Calculated properties

We ran r2SCAN+rVV10 with HSE06 band edges on a vertical CdPSe3/zirconium disulfide heterostructure of monolayers (remark: this method failed a lab check: barrier for holes) and found that its VBO (ZrS2 − CdPSe3) is -0.715 eV.